densified a-SiO2, one Ne atom, at one supercell's bottleneck, ringed by 7 Si and 7 O atoms and centred 2.06 Å from the nearest atom of the empty host, with a closest Ne–O contact of 2.30 Å by r2SCAN+rVV10 (remark: the glass is a bond-switching model) -> jump length across the barrier 4.9 angstrom, largest net host-atom displacement for the hop across the barrier 0.3 angstrom, single-hop migration barrier from the shallower site (coarser settings) 0.36 eV, single-jump E_a from the more stable side (coarser settings) 0.97 eV
otherwise H-covered Si(110), reaction SbH3(g) → SbH2* + H* (dissociative adsorption) at two bonded surface atoms (bare Si and bare Si), 1.25 nm² cell by transition-state theory on HSE06-D3(BJ)//r2SCAN+rVV10 with a ωB97M-V cluster correction (remark: r2SCAN+rVV10 missed its lab check on barriers) -> log10 of the rate constant in s⁻¹ from the adsorbed state at 800 °C 11.0, log10 of the rate constant in s⁻¹ from the adsorbed state at 1000 °C 11.2
hydroxylated MgO(111), with 13.1 bridging OH per nm², etch step *Mg + *OH + HCl(g) → *Mg-Cl + H2O(g) (HCl turning OH into H2O), computational cell spanning 0.91 nm² in the surface plane by r2SCAN+rVV10 (remark: not checked against measurements; a barrierless path may exist; a higher saddle may lie on the way; the saddle covers only a later part of the step; the saddle may be that of another motion) -> reaction barrier relative to the initial structure of the pathway 0.98 eV, ΔE‡ measured from the separated reactants -0.12 eV, effective activation energy E_a,eff (largest rise from any state to any subsequent state, desorption included) 0.98 eV
free pair of neutral strontium and lanthanum atoms, CM-frame energies, classical scattering off the repulsive wall of the lowest electronic state found by scalar-relativistic ωB97M-V (remark: not checked against measurements) -> transport cross section at 100 eV 5.88 Å², transport cross section at 300 eV 3.58 Å², transport cross section at 1000 eV 1.90 Å², transport cross section at 3000 eV 1.01 Å²
dissociative ionization of gaseous CoH(CO)4 into Co(CO)4 + H⁺ + 2 e⁻ by electron impact by ωB97M-V//ωB97X-D3(BJ) (remark: not checked against measurements; the double hybrid and the other functionals disagree) -> thermochemical reaction threshold ΔE(0 K) 15.95 eV
isolated Co⁰–Co⁰ atom pair, zero of energy at infinitely separated atoms, lowest electronic state obtained by scalar-relativistic Hartree-Fock (remark: not checked against measurements) -> V(r = 0.25 Å) 7824.0 eV, V(r = 0.3 Å) 5054.4 eV, V(r = 0.35 Å) 3444.1 eV, V(r = 0.4 Å) 2427.6 eV, V(r = 0.45 Å) 1660.3 eV, V(r = 0.5 Å) 1154.1 eV
V_O near the a-Al2O3/a-InGaZn4O7 interface, 1.4 Å into the amorphous InGaZn4O7 from interface 2, total charge +1, reaction: H in the O vacancy → the vacancy + H on a nearby anion by HSE (remark: one path at one site in one model; the products have a lower arrangement; not checked against measurements) -> reverse activation energy 0.88 eV, energy of reaction (final minus initial state) 0.87 eV
interstitial C at the metastable form of the coincidence interface of tetragonal MoSi2(110) with O-terminated α-quartz SiO2(0001), lowest-energy site, one solute atom per 1.59 nm², 9:7 surface unit cell match, twist angle 19°, SiO2 strain 4.4% and 4% by r²SCAN (remark: an idealized interface, with no sites tried inside the SiO2; the partner has distorted; the clean interface may be only metastable; may not be fully relaxed; the host has moments that may be an artifact) -> distance from the C solute to the nearest Si atom 1.82 angstrom, distance from the C solute to the nearest Mo atom 2.35 angstrom, Q_Bader(C solute) -2.57 e, C solute Voronoi volume 13.2 Å³
wz-GaN with a cation-site B concentration of 25%, cell and ions relaxed to zero stress, one Ga36B12N48 SQS cell, single ferroelectric domain by HSE (remark: not checked against measurements) -> piezoelectric coefficient e33 0.14 C/m², piezoelectric coefficient e31 -0.40 C/m², piezoelectric coefficient e15 -0.18 C/m², e31,f -0.44 C/m²
gaseous Sb(SiMe3), name: (trimethylsilyl)antimony by PBE0-D3(BJ)//ωB97X-D3(BJ) (remark: the singlet is spin-contaminated, so the true gap is probably about twice this) -> relative electronic energy of the singlet (triplet = 0) 0.29 eV
bare W(110), reaction HfCl4 → HfCl3* + Cl* at a full inhibitor layer of (dimethylamino)dimethyl(octyl)silane (bound by SiMe2(nOct)(NMe2) → SiC11H26N* + CH3*; 1.3 per nm²), less one molecule per cell,, 1.48 nm² cell by r2SCAN+rVV10 -> Bader partial charge on the reacting W atom in the transition-state structure 0.16 e, Bader partial charge on the reacting Hf atom in the transition-state structure 1.85 e, Bader partial charge on the reacting Cl atom in the transition-state structure -0.64 e
monoclinic HfO2 in P2_1/c, interstitial lithium (Li_i), +1 charge state, 1 × 10²⁰ defects per cm³, excluding scattering by free carriers, isotropic average by PBEsol (partly with r2SCAN force constants) + T-matrix and Boltzmann transport (remark: the same calculation in r2SCAN missed its lab check on dopants that give free carriers; the defect's scattering is probably a little low; the host's anharmonic force constants fit less well than usual) -> k_L (T = 300 K, boundary scattering length 20 nm) 4.97 W/m·K, k_L (T = 300 K, boundary scattering length 100 nm) 7.71 W/m·K, k_L (T = 300 K, boundary scattering length 1000 nm) 10.7 W/m·K